Simulation summary

Al(NO<sub>3</sub>)(H<sub>2</sub>O)<sub>5</sub>²⁺ (aq), octahedral, singlet, ligand bound by 1 O; ligand, in any protonation state: nitrate by ωB97M-V/SMD//B3LYP-D4 with no outer waters → Wiberg bond index between Al and the ligand O atom 0.41, minimum Al–water Wiberg bond order 0.37, Al–H₂O Wiberg bond order (highest value) 0.38